Computed values

Formula, Symmetry, System, Functional, Remark, Result
zinc blende AlN with Y on 4.17% of the cation sites, -, "stress-free, one quasi-random Al46Y2N48 cell", HSE06 on r²SCAN+rVV10 geometries, not checked against measurements, "valence band top measured from that of the wurtzite phase, using anion alignment -0.01 eV; conduction band edge position relative to the wurtzite conduction band edge, aligned at the anions -1.04 eV"
polar orthorhombic (Pca21) ZrO2 with Al on 6.25% of the cation sites and compensating vacancies on 1.56% of the O sites, -, "clamped to the polar phase's (001) plane at -3% biaxial strain, in its own lowest orientation, one quasi-random Zr30Al2O63 cell", r²SCAN+rVV10, -, "CN_eff(Al) 5.0; d_mean(Al), bond length 1.895 Å; CN_eff(Zr) 6.5; d_mean(Zr), bond length 2.129 Å; CN_eff(O) 3.3; d_mean(O), bond length 2.111 Å"
electron-induced heterolysis TaCl2(NH2) → TaCl2⁺ + NH2⁻ in the gas phase, -, -, r²SCAN-D4//ωB97X-D3(BJ), not checked against measurements; a ground state's spin is unsure, thermodynamic threshold energy at 0 K 11.55 eV
wurtzite AlN with 20.8% Sc on the cation sublattice, -, "σ = 0, monodomain, single SQS configuration, Al38Sc10N48", r2SCAN, -, "d33 11.0 pm/V; d31 -4.2 pm/V; d15 -2.6 pm/V; thin-film piezoelectric coefficient d33,f along c, substrate-clamped 7.24 pm/V"
low-density amorphous InGaZnO4 (5.53 g/cm³), -, "O atom (bonded to 2 In, 1 Ga and 1 Zn; 3.53 Å from the defect) at an O vacancy (charge +2; the missing O was bonded to 2 In and 2 Zn; nearest metals In at 2.0 Å, Zn at 2.5 Å, In at 2.6 Å, Zn at 3.1 Å and Zn at 3.3 Å)", LAK on r²SCAN geometries, such values missed their lab check; a learned potential made the glass; includes a lasting rearrangement of the glass, oxygen-17 quadrupolar coupling C_Q -1.51 MHz
NiLuSi2, Cmcm, "r²SCAN geometry, a < c < b setting", PBEsol + Boltzmann transport with a constant mean free path, the same calculation in r2SCAN missed its lab check, Hall carrier density at 295 K from the absolute value of the average Hall coefficient 4.32 ×10²² cm⁻³; Hall mobility at 295 K normalized to a 1 nm mean free path 1.05 cm² V⁻¹ s⁻¹
amorphous In-Ga-Zn-O (In:Ga:Zn = 4:1:1), -, "O atom (bonded to 2 In and 1 Ga; 2.63 Å from the defect) at interstitial H (charge -1; as H on metal; nearest metals Zn at 1.7 Å, In at 2.1 Å, Ga at 2.2 Å, In at 3.2 Å and In at 3.7 Å)", r2SCAN, such values missed their lab check; a learned potential made the glass; usually not the lowest form at this charge; includes a lasting rearrangement of the glass, oxygen-17 quadrupolar coupling C_Q 4.35 MHz; quadrupolar asymmetry 0.78
amorphous gallium zinc oxide with an atomic Ga:Zn ratio of 2:1, -, "O atom (bonded to 2 Ga and 2 Zn at 1.90 to 2.19 Å), melt-quench model no. 1, without defects", HSE06 on r²SCAN geometries, such values missed their lab check; a learned potential made the glass, oxygen-17 quadrupolar coupling C_Q -3.84 MHz
clean anatase TiO2(101), -, "etch step CHF3(g) → CHF2 (on 1 O and 1 Ti) + F (on 1 Ti) (CHF3 breaking its C-F bond), A = 1.16 nm² per surface cell", RPBE//r²SCAN+rVV10, not checked against measurements, E_ads of the reactant prior to reaction (more negative = stronger binding) 0.13 eV; ΔE from the separated reactants to the product -0.45 eV
non-crystalline Al2O3 with 7.2 surface OH groups per square nanometer, -, "reaction OH* + BuCCH → C6H9* + H2O (BuCCH = 1-hexyne), slab cell with a surface area of 1.11 nm²", HSE06-D3(BJ)//r²SCAN+rVV10, not checked against measurements; one patch of a glass that a learned potential made; the slab has a lower form, "reaction energy to the adsorbed products, relative to the separated reactants 0.00 eV; reaction energy to the fully separated products, referenced to the separated reactants 1.08 eV; ΔE, separated reactants → separated products, annealed surface 0.77 eV; energy required to desorb the gaseous product 1.08 eV"
YAG (yttrium aluminium garnet), Ia-3d, point defect B(O), HSE06, this charge state isn't settled, "B–O nearest-neighbour bond length for charge +1 1.56 Å; distance of the B atom from the lattice site, charge +1 1.35 Å; B–O nearest-neighbour bond length for charge 0 1.66 Å; distance of the B atom from the lattice site, charge 0 0.67 Å; B–Al nearest-neighbour bond length for charge -1 1.96 Å; distance of the B atom from the lattice site, charge -1 0.17 Å"
gas-phase reaction WI → W + I, -, -, a collision-limit estimate on PBE0-D3(BJ), not checked against measurements; a ground state's spin is unsure, upper-limit estimate of log10(k_∞ / s⁻¹) at T = 200 °C -16.2; upper-limit estimate of log10(k_∞ / s⁻¹) at T = 300 °C -11.0; upper-limit estimate of log10(k_∞ / s⁻¹) at T = 400 °C -7.2
amorphous gallium zinc oxide with an atomic Ga:Zn ratio of 1:2, -, "O atom (neighbours Ga at 1.93 Å (which has 4 O), Zn at 1.98 Å (4 O), Zn at 2.12 Å (5 O), Ga at 2.18 Å (5 O); H at 2.29 Å; 2.29 Å from the defect) at interstitial H (charge 0; as H on metal; nearest metals Zn at 1.7 Å, Ga at 1.9 Å, Ga at 2.7 Å, Zn at 2.9 Å and Ga at 2.9 Å)", r2SCAN, a learned potential made the glass; the structure isn't a minimum in HSE06; this form is never the stable one in HSE06, spin-up minus spin-down s-electron count in the atomic PAW sphere 0.006 electrons; p-electron spin moment of the atom within its PAW sphere 0.178 electrons
amorphous In-Ga-Zn-O (In:Ga:Zn = 2:1:1), -, "O atom (bonded to 1 In, 2 Ga and 1 Zn; 2.79 Å from the defect) at an O vacancy holding one H (charge +1; as H on metal; the missing O was bonded to 2 In and 1 Ga; nearest metals In at 2.1 Å, In at 2.4 Å, Zn at 2.6 Å, Ga at 2.7 Å and Zn at 3.1 Å)", HSE06 on r²SCAN geometries, such values missed their lab check; a learned potential made the glass, oxygen-17 quadrupolar coupling C_Q 3.16 MHz
polar orthorhombic (Pca21) ZrO2 with Pb on 9.38% of the cation sites and compensating vacancies on 4.69% of the O sites, -, "stress-free, one quasi-random Zr29Pb3O61 cell, single domain, axis 1 the long one and 3 along the polarization as counted from fluorite", r²SCAN+rVV10, not checked against measurements, stiffness tensor element c44 74 GPa; stiffness tensor element c55 69 GPa; stiffness tensor element c66 87 GPa
elemental silicon, Fd-3m, "ordered alloy with aluminum at a site fraction x = 1/16 on the silicon sublattice, charge-neutral Si15Al cell with F-43m symmetry, under [111] uniaxial tensile stress, remaining stresses zero", RPBE, not checked against measurements; earlier instabilities weren't tested, "theoretical tensile strength, taken at the first true-stress peak 17.5 GPa; critical engineering strain ε_c at peak tensile stress 18.6 %; relative change in theoretical tensile strength σ_th vs. the pure host -4.9 %"
wurtzite GaN with 8.33% B on the cation sublattice, -, "(0001) epitaxial film, 0% biaxial strain, alloy modeled by one Ga44B4N48 SQS", PBEsol, not checked against measurements, a 3.130 Å; c 5.102 Å
heavily doped InP (F-43m) with 3.12% substitution of P by Te ([Te] = 6.1×10²⁰ cm⁻³), -, "neutral dopants in a periodic supercell, lattice constants fixed at the undoped r2SCAN+rVV10 values, without SOC", r2SCAN, not checked against measurements, number of delocalised electrons contributed per dopant 1
interstitial fluorine in amorphous indium zinc oxide (In:Zn = 1:3), -, "charge state -1, fluoride ion, F–Zn bond lengths 2.04, 2.09 and 2.26 Å", r2SCAN, a learned potential made the glass, "highest defect-mode frequency in the harmonic, fixed-host approximation 354 cm^-1; AIM charge q(F) of that atom -0.81 e"
iridium, Fm-3m, point defect Y(Ir), LAK + defect scattering theory, spin-orbit coupling would change it, dilute-limit defect resistivity per at.% 3.90 μΩ cm per at.%
the aqueous cleavage of the Si-C bond of SiF3-CH2SiH3 (a cluster model of SiC or SiCO) by HF2⁻, -, "3 further explicit waters, etchant at 1 mol/L, associative path", r²SCAN-D4/SMD//B3LYP-D4, this method missed its lab check, "relative Gibbs energy of the pre-reactive complex (25 °C, separated reactants as zero) 23.1 kJ/mol; free energy of the Si–F bond-forming transition state TS1 relative to the isolated reactants at 25 °C 28.5 kJ/mol; ΔG(INT1, adduct) at 25 °C relative to separated reactants -3.0 kJ/mol; ΔG(TS2, Si–F formation + H transfer) vs. separated reactants at 25 °C 20.2 kJ/mol; Gibbs free energy of the second intermediate (adduct) relative to the separated reactants at 25 °C 13.1 kJ/mol; Gibbs energy of the third transition state relative to the separated reactants (Si-C breaks and 3 H transfers, 25 °C) 88.6 kJ/mol"
m-ZrO2(-111) hydroxylated with 4.5 bridging OH nm⁻², -, "reaction [C5H7O2]* + Ru(tmm)(CO)3 → [C5H7O2]Ru(tmm)(CO)2* + CO (Ru(tmm)(CO)3 = tricarbonyl(trimethylenemethane)ruthenium) at a full inhibitor layer of acetylacetone (enol) (bound by Hacac + OH* → C5H7O2* + H2O; 3.0 per nm²), less one molecule per cell,, A = 1.33 nm², P = 10 Pa", transition-state theory on ωB97M-V//r²SCAN+rVV10, "not checked against measurements; from a constrained structure, not a true saddle; the reference layer relaxed to a lower form; with estimated vibrations", log10(k/s⁻¹) from the adsorbed state at 250 °C -8.8
wurtzite Al0.67Sc0.33N with 8.33% B on the cation sublattice, -, "(0001) film, equibiaxial strain +1%, one SQS realization (Al28Sc16B4N48), single polarization domain", PBEsol, the same calculation in r2SCAN+rVV10 missed its lab check, "out-of-plane d33,f of a substrate-clamped film 18.43 pm/V"
amorphous In-Ga-Zn-O (In:Ga:Zn = 2:3:1), -, "O atom (bonded to 2 Ga and 1 Zn; to 2 Ga and 2 Zn without the defect; 3.21 Å from the defect) at an O vacancy (charge +2; the missing O was bonded to 1 In, 2 Ga and 1 Zn; nearest metals Ga at 1.9 Å, Ga at 2.2 Å, Zn at 2.3 Å, In at 2.7 Å and Ga at 3.0 Å)", HSE06 on r²SCAN geometries, such values missed their lab check; a learned potential made the glass, oxygen-17 quadrupolar coupling C_Q 6.25 MHz